| crystal | symmetry | case | theory | result |
|---|---|---|---|---|
| PbCdF4 | P4/mmm | - | optPBE-vdW | me* 0.51 m_e |
| FePtSi | P63/mmc | - | PBEsol | magnetic moment per atom 0.8 μB per atom |
| Ni5Sn | Cmmm | +2% biaxial strain in the (001) plane | r2SCAN | computed energy gap 0.0 eV |
| Ba2SnP2 | Immm | - | MACE-MPA-0 (machine-learned potential) | incompressibility 45 GPa |